First-principles data

Calculations on a Ga atom (neighbours O at 1.88, 1.90, 1.98 and 2.01 Å; H at 1.65 Å; nearest metal Ga at 2.95 Å; 1.65 Å from the defect) at an O vacancy holding two H (charge +2; as one H on metal and a hydroxyl; the missing O was bonded to 2 Ga and 1 Zn; nearest metals Zn at 1.7 Å, Ga at 1.8 Å, Ga at 3.1 Å, Ga at 3.3 Å and Ga at 3.3 Å) in amorphous Ga-Zn oxide (Ga:Zn = 2:1) with LAK on r2SCAN geometries (remark: such values missed their lab check; a learned potential made the glass; includes a lasting rearrangement of the glass) yield a quadrupole coupling C_Q of ⁷¹Ga of -11.4 MHz and a field-gradient asymmetry η of 0.46.

Calculations on a Ga atom (bonded to 4 O; 2.35 Å from the defect) at an O vacancy (charge +2; the missing O was bonded to 2 Ga and 1 Zn; nearest metals Zn at 2.0 Å, Ga at 2.4 Å, Ga at 3.0 Å, Zn at 3.5 Å and In at 3.6 Å) in amorphous InGaZnO_x (In/Ga/Zn molar ratio 1/4/1) with LAK on r2SCAN geometries (remark: such values missed their lab check; a learned potential made the glass) yield a quadrupole coupling C_Q of ⁷¹Ga of 34.1 MHz.

Calculations on a Ga atom (bonded to 4 O; to 5 O without the defect; 2.66 Å from the defect) at an O vacancy holding two H (charge +2; as one H on metal and a hydroxyl; the missing O was bonded to 2 In and 2 Ga; nearest metals Ga at 1.9 Å, Ga at 2.4 Å, In at 2.5 Å, In at 3.0 Å and In at 3.4 Å) in amorphous InGaZnO_x (In/Ga/Zn molar ratio 2/3/1) with r2SCAN (remark: such values missed their lab check; a learned potential made the glass) yield a quadrupole coupling C_Q of ⁷¹Ga of -12.7 MHz and a field-gradient asymmetry η of 0.68.

Calculations on a Ga atom (bonded to 5 O; 3.35 Å from the defect) at an O vacancy (charge +2; the missing O was bonded to 1 In and 2 Ga; nearest metals Ga at 2.1 Å, Ga at 2.2 Å, In at 2.9 Å, In at 3.3 Å and Ga at 3.4 Å) in non-crystalline In-Ga oxide of metal composition In:Ga = 1:2 with r2SCAN (remark: such values missed their lab check; a learned potential made the glass) yield a quadrupole coupling C_Q of ⁷¹Ga of -29.0 MHz and a field-gradient asymmetry η of 0.59.

With HSE06 on r2SCAN geometries, we obtain for a Ga atom (bonded to 4 O; 3.21 Å from the defect) at interstitial H (charge -1; as H on metal; nearest metals Ga at 1.5 Å, Zn at 2.3 Å, Ga at 3.1 Å, Ga at 3.2 Å and Ga at 3.2 Å) in amorphous In-Ga-Zn oxide (In:Ga:Zn = 1:2:1) (remark: such values missed their lab check; a learned potential made the glass; usually not the lowest form at this charge) a quadrupole coupling C_Q of ⁷¹Ga of 24.5 MHz.

With r2SCAN, we obtain for a Ga atom (bonded to 4 O; to 5 O without the defect; 2.01 Å from the defect) at an O vacancy (charge +2; the missing O was bonded to 1 In and 2 Ga; nearest metals In at 1.9 Å, Ga at 2.0 Å, Ga at 2.6 Å, Ga at 2.7 Å and In at 3.3 Å) in amorphous In-Ga oxide (In:Ga = 1:5) (remark: such values missed their lab check; a learned potential made the glass; includes a lasting rearrangement of the glass) a quadrupole coupling C_Q of ⁷¹Ga of -9.1 MHz and a field-gradient asymmetry η of 0.68.

Calculations on a Ga atom (bonded to 4 O; 2.93 Å from the defect) at an O vacancy holding one H (charge -1; as H on metal; the missing O was bonded to 1 In, 1 Ga and 1 Zn; nearest metals Zn at 1.7 Å, In at 1.9 Å, Ga at 2.3 Å, Ga at 2.6 Å and Ga at 3.1 Å) in a-InGaZnO4 with r2SCAN (remark: such values missed their lab check; a learned potential made the glass; it may ionize in a larger cell; metals trap two of the electrons, and in HSE06 such forms are almost never as stable as charge +1) yield a quadrupole coupling C_Q of ⁷¹Ga of -21.1 MHz and a field-gradient asymmetry η of 0.65.

With HSE06 on r2SCAN geometries, we obtain for a Ga atom (bonded to 5 O at 1.83 to 2.28 Å) in non-crystalline Ga-Zn oxide of metal composition Ga:Zn = 1:2 (quenched structure 6, no defects) (remark: such values missed their lab check; a learned potential made the glass; the sign means little, as η is near 1) a quadrupole coupling C_Q of ⁷¹Ga of 29.5 MHz.

Calculations on a Ga atom (bonded to 4 O; 3.91 Å from the defect) at an O vacancy (charge 0; the missing O was bonded to 3 Ga; nearest metals Ga at 1.6 Å, Ga at 1.7 Å, Ga at 2.1 Å, Zn at 2.8 Å and Ga at 3.0 Å) in non-crystalline Ga-Zn oxide of metal composition Ga:Zn = 5:1 with r2SCAN (remark: such values missed their lab check; a learned potential made the glass) yield a quadrupole coupling C_Q of ⁷¹Ga of 14.5 MHz and a field-gradient asymmetry η of 0.55.

Calculations on a Ga atom (bonded to 4 O at 1.82 to 1.89 Å) in a-Ga2O3 (quenched structure 7, no defects) with HSE06 on r2SCAN geometries (remark: such values missed their lab check; a learned potential made the glass) yield a quadrupole coupling C_Q of ⁷¹Ga of -11.6 MHz.

Calculations on a Ga atom (bonded to 4 O; 2.25 Å from the defect) at interstitial H (charge -1; as a hydroxyl; nearest metals Ga at 2.2 Å, Zn at 2.3 Å, In at 2.4 Å, In at 3.0 Å and In at 3.0 Å) in amorphous InGaZnO_x (In/Ga/Zn molar ratio 2/1/1) with HSE06 on r2SCAN geometries (remark: such values missed their lab check; a learned potential made the glass; it may ionize in a larger cell; metals trap two of the electrons, and in HSE06 such forms are almost never as stable as charge +1) yield a quadrupole coupling C_Q of ⁷¹Ga of 28.0 MHz.

Calculations on a Ga atom (with a share of the trapped electrons; neighbours O at 1.85, 1.87 and 1.89 Å; nearest metal Ga at 2.46 Å; 1.64 Å from the defect) at an O vacancy with one H 2.2 Å away (charge -1; as H on metal; the missing O was bonded to 2 Ga and 2 Zn; the metals nearest to the vacant site are Ga at 1.4 Å, Ga at 1.6 Å, Zn at 2.1 Å, Zn at 2.6 Å and Zn at 2.7 Å) in non-crystalline Ga-Zn oxide of metal composition Ga:Zn = 1:1 with r2SCAN (remark: such values missed their lab check; a learned potential made the glass; metals trap two of the electrons; the sign means little, as η is near 1) yield a quadrupole coupling C_Q of ⁷¹Ga of 19.8 MHz and a field-gradient asymmetry η of 0.90.